SiO$_{2}$(101) surface (α-cristobalite) bearing 4.9 OH/nm² as single silanols, reaction O-H* + AlMe2(OiPr) → O-AlMe(OiPr)* + CH4 (first ligand exchange), 1.63 nm² cell by ωB97M-V//r2SCAN+rVV10 with a CCSD(T) cluster correction (remark: not checked against measurements) → precursor-state adsorption energy before reaction (negative = bound) -1.58 eV, overall reaction energy, from separated reactants to separated products -3.21 eV, pre-desorption reaction energy, from separated reactants to adsorbed products -3.38 eV, energy cost of desorbing the gaseous product from the surface 0.17 eV
amorphous oxide of In and Ga in the atomic ratio 1:1, O atom (bonded to 2 In and 1 Ga; 3.11 Å from the defect) at interstitial H (charge -1; as a hydroxyl; nearest metals Ga at 2.5 Å, In at 2.7 Å, Ga at 2.8 Å, In at 3.1 Å and Ga at 3.3 Å) by HSE06 on r2SCAN geometries (remark: such values missed their lab check; a learned potential made the glass; it may ionize in a larger cell; metals trap two of the electrons, and in HSE06 such forms are almost never as stable as charge +1; includes a lasting rearrangement of the glass) → oxygen-17 quadrupolar coupling C_Q 5.41 MHz
low-density amorphous structure of InGaZnO$_{4}$ at 4.75 grams per cubic centimetre, H atom (neighbours Zn at 1.63 Å (which has 2 O), In at 1.97 Å (5 O); nearest O at 2.86 and 2.88 Å) at an O vacancy holding one H (charge 0; as H on metal; the missing O was bonded to 2 In and 1 Zn; nearest metals Zn at 1.7 Å, In at 2.3 Å, In at 2.4 Å, Ga at 3.2 Å and Ga at 3.7 Å) by HSE06 on r2SCAN geometries (remark: a learned potential made the glass; this form is never the stable one in HSE06) → spin-up minus spin-down s-electron count in the atomic PAW sphere 0.021 electrons
bare Ru(0001) slab, reaction RuO4 → RuO3* + O*, 1.01 nm² cell by r2SCAN+rVV10 (remark: other bonds change too) → Ru–O separation at the saddle point for the bond that breaks 2.31 Å, lower bound on the imaginary frequency along the reaction coordinate at the transition state 70 cm^-1, ZPE(TS) − ZPE(separated reactants) -0.04 eV
gaseous Pt(acac), name: (acetylacetonato)platinum by ωB97X-D3(BJ) → Hirshfeld atomic charge of Pt 0.21 e, Hirshfeld charge on the 2,4-pentanedionato ligand -0.21 e, Hirshfeld spin density on Pt 0.81, Hirshfeld spin population on the acetylacetonato ligand 0.19
zinc-blende SiC, Al dopant on a C site, charge +1, 2 unpaired electrons, no free-carrier scattering, 1e20 defects/cm³ by PBEsol (partly with r2SCAN force constants) + T-matrix and Boltzmann transport (remark: the same calculation in r2SCAN missed its lab check on dopants that give free carriers; the defect's scattering is probably a little low; leaves out scattering by the defect's spin or reorientation; may not be converged in the phonon mesh; rough, as its electronic state depends on the k-points; sensitive to a small gap between the defect's levels) → phonon thermal conductivity at 300 K with defect-induced force-constant changes but no mass difference 176 W m-1 K-1
gaseous CF3CO, name: trifluoroacetyl radical by ωB97X-D3(BJ) → highest Hirshfeld spin population among the carbon atoms 0.54, Hirshfeld spin density on O 0.27
rutile TiO2 in P42/mnm, Ga on Ti's site, charge +1, spin 1, about Cs symmetry, nucleus: Ga with 6 O at 1.93 to 2.02 Å, part of the defect, 2.02 Å from the atom with the most spin by PBEsol on HSE06 geometries → nuclear quadrupole coupling constant (NQCC) of gallium-69 3.84 MHz, spin density integrated over the atom's Voronoi cell -0.009 electrons
transition-state structure for O diffusing into CoSi$_{2}$(111) (Si termination), the most weakly bound atom of an adsorbed layer of 10.1 O atoms/nm² (5 per cell), with the others left on the surface, between its most stable site up to 2.58 Å deep and that 2.58 to 5.16 Å deep by rev-vdW-DF2 (remark: the layer reconstructs the surface, and other reconstructions may be lower; rough, as the saddle is mainly a motion of other atoms; the saddle leads to a state with a displaced host atom) → lower transverse-mode frequency of oxygen in the rigid-lattice approximation 288 cm^-1, wavenumber ν̃ of the higher of two localised O modes across the path in a static lattice 696 cm^-1
AlN in P63mc, Bi on N's site at the inversion domain boundary of the type IDB* on (10-10), charge 0 by PBEsol on r2SCAN geometries (remark: not checked against measurements) → ΔE$_{seg}$ (site adjacent to the fault plane, nearest position, negative = segregation favored) 0.170 eV, segregation energy at the lowest-energy site near the fault (negative = bound) -0.057 eV
Hf(MeCp)2Me(OMe) adsorbed on Si(100)-(2×1), with one Cl on each dimer atom, coverage 0.42 per nm², intact by ωB97M-V//r2SCAN+rVV10 (remark: not checked against measurements; at best metastable, as a reacted form is lower in r2SCAN+rVV10) → ΔE$_{ads}$ (negative means binding) -0.68 eV
the aqueous equilibrium [BiCl(H2O)7]²⁺ ⇌ [BiCl(OH)(H2O)4]⁺ + 2 H2O + H⁺ by ωB97M-V/SMD//B3LYP-D4 with no outer waters and a literature proton hydration energy (remark: this method missed its lab check; the method's mean absolute error on like measurements is 4.1 log units) → pKa value at 25 °C -1.7, standard reaction Gibbs energy at 25 °C -9.6 kJ mol⁻¹